Computed values

According to r2SCAN+rVV10, a freestanding (111)-oriented Hf0.5Zr0.5O2 thin film 5 cation layers thick, cut from the ferroelectric orthorhombic Pca2_1 phase (polar axis c, Hf and Zr in alternate planes, with 1 × (O replaced by N on the positive face and O replaced by F on the negative face) per 45 Å² cell) (remark: not checked against measurements) has a spacing between cation layers 1 and 2 (counted from the polarization's positive face) of 2.918 Å, a spacing between cation layers 2 and 3 (counted from the polarization's positive face) of 2.952 Å, a spacing between cation layers 3 and 4 (counted from the polarization's positive face) of 2.954 Å and a spacing between cation layers 4 and 5 (counted from the polarization's positive face) of 2.937 Å.
At the r2SCAN+rVV10 level, an unsupported 8-cation-layer ZrO2 (001) slab cleaved from the antipolar Pbca phase (pristine surface, indexed using lattice parameters 10.1, 5.3 and 5.1 Å) (remark: not checked against measurements) shows a spacing between cation layers 1 and 2 (counted from the surface, mean of both faces) of 2.504 Å, a spacing between cation layers 2 and 3 (counted from the surface, mean of both faces) of 2.543 Å, a spacing between cation layers 3 and 4 (counted from the surface, mean of both faces) of 2.540 Å and a spacing between cation layers 4 and 5 (counted from the surface, mean of both faces) of 2.540 Å.
According to r2SCAN+rVV10, a free-standing (111) film of 5 cation layers cut from monoclinic (P21/c) HfO2 (at +1.5% biaxial strain, bare) (remark: not checked against measurements) has a spacing between cation layers 1 and 2 (counted from the surface, mean of both faces) of 2.766 Å and a spacing between cation layers 2 and 3 (counted from the surface, mean of both faces) of 2.782 Å.